When a neutral Ge vacancy in Sc4InGeC2 (P-6m2) (32-atom cell) is calculated with HSE06 hybrid DFT, the density of states within about 0.4 eV of the Fermi level is 0.319 states/eV per atom.

We ran GGA-PBEsol on a neutral Pt-on-Mg antisite defect in MgHfPtPd (F-43m) (32-atom supercell) and found that its density of states within about 0.4 eV of the Fermi level is 0.541 states/eV per atom.

We ran HSE06 hybrid DFT on NbPd5Zn (P4/mmm) and found that its density of states within about 0.4 eV of the Fermi level is 0.164 states/eV per atom.

When a neutral vacant Pt site in Zr2PtGa2 (P4/mbm) (30-atom supercell) is calculated with HSE06 hybrid DFT, the density of states within about 0.4 eV of the Fermi level is 0.362 states/eV per atom.

When a neutral vacant Sn site (site 1 of 3) in Ni2Au3CuSn6 (P-3m1) (36-atom supercell) is calculated with HSE06 hybrid DFT, the density of states within about 0.4 eV of the Fermi level is 0.330 states/eV per atom.

We ran r2SCAN+D3(BJ)-ATM on a neutral In-on-Ti antisite defect in Ti2In2N (R-3m) (35-atom supercell) and found that its density of states within about 0.4 eV of the Fermi level is 0.428 states/eV per atom.

We ran r2SCAN+SOC on a Ga-on-Sn substitution (site 4 of 4) in Pd3Au4AgSn8 (P-3m1) (substitution level 1/24) and found that its density of states within about 0.4 eV of the Fermi level is 0.360 states/eV per atom.

When a neutral Se-on-Bi antisite defect in GeBi2Se4 (R-3m) (+0.8% biaxial epitaxial strain on (0001) (ordered-phase indexing), 28-atom simulation cell) is calculated with r2SCAN meta-GGA, the density of states within about 0.4 eV of the Fermi level is 0.391 states/eV per atom.

When Ca2RuZn3 (R-3m) is calculated with r2SCAN+rVV10+SOC, the density of states within about 0.4 eV of the Fermi level is 0.467 states/eV per atom.

We ran vdW-DF-cx on Ag3GeS4 (Pmn2_1) and found that its density of states within about 0.4 eV of the Fermi level is 0.599 states/eV per atom.

We ran HSE06 hybrid DFT on a neutral Nb vacancy in NbNi5 (F-43m) (24-atom cell) and found that its density of states within about 0.4 eV of the Fermi level is 0.599 states/eV per atom.

When a neutral vacant Si site (next to 1 Ge, 3 Hf, 4 Si and 2 Ti) in Hf2Ti2GeSi7 (C2) (24-atom supercell) is calculated with vdW-DF3-opt1, the density of states within about 0.4 eV of the Fermi level is 0.478 states/eV per atom.

We ran r2SCAN meta-GGA on a neutral vacant Ge site (site 1 of 3) in Fe11Ge5 (Pm-3m) (32-atom supercell) and found that its density of states within about 0.4 eV of the Fermi level is 0.671 states/eV per atom, its spin polarisation near the Fermi level is -44.24 %, its net spin moment of the cell is 54.01 μB and its largest spin moment on one atom is 2.829 μB.

We ran DFT-LDA on Sr4CrMoO8 (Cmmm) and found that its density of states within about 0.4 eV of the Fermi level is 0.295 states/eV per atom, its spin polarisation near the Fermi level is -58.52 % and its largest spin moment on one atom is 2.276 μB.

We ran r2SCAN meta-GGA on Ti substituting for In in alpha′-Ag3In (Pm-3m) (1 in 8) and found that its density of states within about 0.4 eV of the Fermi level is 0.333 states/eV per atom.

When a Br-on-Se substitution (site 1 of 2) in Pd3AgSe6 (R3) (substitution level 1/24) is calculated with N12 (remark: doubtful), the density of states within about 0.4 eV of the Fermi level is 0.493 states/eV per atom.

We ran r2SCAN-L on a Ta-on-In substitution in PtIn2 (Fm-3m) (6.25% Ta doping) (remark: doubtful: the k-mesh, or the interpolation on it, may be too coarse) and found that its density of states within about 0.4 eV of the Fermi level is 0.477 states/eV per atom.

We ran optB88-vdW on BaAu2GaAl (Cmme) and found that its density of states within about 0.4 eV of the Fermi level is 0.552 states/eV per atom.

We ran r2SCAN+rVV10 on a vanadium-on-Cr substitution (site 2 of 2) in chromium aluminum carbide (R3m) (substitution level 1/14) and found that its density of states within about 0.4 eV of the Fermi level is 0.780 states/eV per atom.

We ran GGA-PBEsol on a neutral Cu vacancy in CuAl7 (P1) (32-atom cell) and found that its density of states within about 0.4 eV of the Fermi level is 0.370 states/eV per atom.

We ran HSE06 hybrid DFT on a B-on-C substitution (next to 1 Nb and 5 Ti) in Ti3Nb2C4 (C2/m) (substitution level 1/12) and found that its density of states within about 0.4 eV of the Fermi level is 0.266 states/eV per atom.

When a Sb-on-Mo substitution in molybdenum diphosphide (Cmc2_1) (substitution level 1/12) is calculated with SG4, the density of states within about 0.4 eV of the Fermi level is 0.269 states/eV per atom.

We ran rev-vdW-DF2 on HfTi4C5 (C2/m) and found that its density of states within about 0.4 eV of the Fermi level is 0.158 states/eV per atom.

We ran r2SCAN+rVV10 on a neutral Mn-on-Fe antisite defect in CuMnFe4O8 (F-43m) (28-atom supercell) and found that its density of states within about 0.4 eV of the Fermi level is 0.408 states/eV per atom, its spin polarisation near the Fermi level is 46.33 %, its net spin moment of the cell is 46.76 μB and its largest spin moment on one atom is 4.149 μB.

When Ca3LaY3Te8 (R-3m) is calculated with MS0, the density of states within about 0.4 eV of the Fermi level is 0.325 states/eV per atom.

When Ni substituting for Pt (site 3 of 3) in Sr2CaPt4Ga3 (C222) (1 in 12) is calculated with HSE06 hybrid DFT, the density of states within about 0.4 eV of the Fermi level is 0.389 states/eV per atom.

When a Mg-on-Zn substitution in CaZn2GaAl (I-4m2) (substitution level 1/10) is calculated with GGA-PBEsol, the density of states within about 0.4 eV of the Fermi level is 0.349 states/eV per atom.

We ran HSE06 hybrid DFT on a neutral native Sb interstitial in La10In3Sb3 (P-62m) (32-atom supercell) and found that its density of states within about 0.4 eV of the Fermi level is 0.825 states/eV per atom.

When a Cr-on-Nb substitution in niobium monosulfide (P3m1) (substitution level 1/18) is calculated with r2SCAN+rVV10, the density of states within about 0.4 eV of the Fermi level is 0.548 states/eV per atom, the spin polarisation near the Fermi level is -1.42 %, the net spin moment of the cell is 3.475 μB and the largest spin moment on one atom is 3.404 μB.

We ran DFT-LDA on a S-on-Se substitution (site 5 of 8) in TaSn2PtSe8 (P3m1) (substitution level 1/32) and found that its density of states within about 0.4 eV of the Fermi level is 0.234 states/eV per atom.

When a neutral vacant O site in Zr3TiO (Pm-3m) (35-atom supercell) is calculated with HSEsol, the density of states within about 0.4 eV of the Fermi level is 0.688 states/eV per atom.

When a neutral vacant Au site in Ca2Au3Zn6 (P31m) (33-atom supercell) is calculated with optB88-vdW, the density of states within about 0.4 eV of the Fermi level is 0.424 states/eV per atom.